With PBEsol, we obtain for TaMnFe4 in #187 (in the VMnFe4 lattice) (remark: doubtful) an average nearest-neighbor distance of 2.355 Å and a ⟨d⟩ from the Ta site to its 16 NNs of 2.731 Å.